Simulation summary

crystal, space group, case, method, remark, result
cubic silicon carbide, "F-43m, no. 216", "1/2[1-10](111) slip, in the shuffle set, under 3% tensile strain along the plane's normal, counting the work against that constant stress", r2SCAN meta-GGA, not checked against measurements, "unstable SFE with out-of-plane relaxation only 3933 mJ/m²; normalised shear displacement at the peak of the γ-line, out-of-plane relaxation only 0.5; maximum restoring stress, relaxation along the plane normal only 41.68 GPa"
cubic cadmium telluride, "F-43m, no. 216", 1/2[1-10](110) slip, r2SCAN meta-GGA, not checked against measurements, "unstable stacking-fault energy, also relaxed sideways 471 mJ/m²; u_max/u_slip on the γ-line, relaxed both normal to the plane and sideways 0.5"
hexagonal molybdenum monocarbide, "P-6m2, no. 187", 1/3[11-20](0001) slip, PBEsol on r²SCAN geometries, not checked against measurements, "unstable stacking-fault energy, also relaxed sideways 2231 mJ/m²"
cubic zinc telluride, "F-43m, no. 216", "1/2[1-10](111) slip, in the shuffle set", PBEsol on r²SCAN geometries, not checked against measurements, "unstable stacking-fault energy, also relaxed sideways 632 mJ/m²"
cubic intermetallic Cu3Au, "Pm-3m, no. 221", "1/2[1-10](111) slip, between atomic planes 2.16 Å apart", RPBE on r²SCAN geometries, not checked against measurements, "unstable SFE with out-of-plane relaxation only 428 mJ/m²; generalised stacking fault energy at complete slip, with relaxation restricted to the normal direction 101 mJ/m²"
hexagonal aluminum nitride, "P63mc, no. 186", "1/3[-12-10](10-10) slip, between atomic planes 1.79 Å apart, with 10×10²⁰ free holes per cm³", r2SCAN meta-GGA, not checked against measurements, "unstable SFE with out-of-plane relaxation only 2716 mJ/m²; normalised shear displacement at the peak of the γ-line, out-of-plane relaxation only 0.5; maximum restoring stress, relaxation along the plane normal only 27.91 GPa"
NiSi2, Fm-3m, "slip by [100] on (001), between atomic planes 1.31 Å apart, under 3% compressive strain along the plane's normal, counting the work against that constant stress", LDA on r²SCAN geometries, not checked against measurements, "unstable stacking-fault energy, also relaxed sideways 1604 mJ/m²"
cubic gallium(III) arsenide, "F-43m, no. 216", "1/2[1-10](111) slip, in the shuffle set, with 10×10²⁰ free electrons per cm³", PBEsol on r²SCAN geometries, not checked against measurements, unstable SFE with out-of-plane relaxation only 868 mJ/m²